Relaxed structures from a DFT study of a free-standing 0.45 nm diameter [100] nanowire of Ta2Si (I4/mcm); 6 atoms per repeat

They can include metastable forms, forms that only their symmetry keeps from distorting, and reference structures, such as a clean host or a free molecule. Many lattices were held, and may come from another functional.

A wire (2 Si and 4 Ta atoms), relaxed in PBEsol:
6
Lattice="6.17 0 0 0 14.1 0 0 -7.05 12.211" pbc="T F F"
Ta 4.043 3.353 5.045
Si 0 4.826 5.039
Ta 0.958 2.519 5.729
Ta 2.127 4.531 6.482
Si 3.085 2.224 7.172
Ta 5.212 3.697 7.166

A wire (2 Si and 4 Ta atoms), relaxed in r2SCAN:
6
Lattice="6.17 0 0 0 14.1 0 0 -7.05 12.211" pbc="T F F"
Ta 4.056 3.357 5.042
Si 0 4.831 5.035
Ta 0.971 2.515 5.732
Ta 2.114 4.535 6.479
Si 3.085 2.219 7.176
Ta 5.199 3.693 7.169
